{"compound": "V-doped ZnO (P63mc, 2.78% of Zn sites substituted, 1.2×10²¹ cm⁻³)", "system": "neutral dopants on a regular lattice, r2SCAN cell of the dopant-free crystal, SOC off", "method": "HSE06 on r2SCAN geometries", "remark": "not checked against measurements", "EF − E_CBM [eV]": 1.174}
{"compound": "Br:CdS in the wurtzite (P6₃mc) structure at [Br] = 2.8×10²⁰ cm⁻³, i.e. 1.39% of the S sites", "system": "neutral dopants in a periodic supercell, lattice constants fixed at the undoped r2SCAN+rVV10 values, without SOC", "method": "TASK on r2SCAN geometries", "remark": "not checked against measurements", "EF − E_CBM [eV]": 0.568}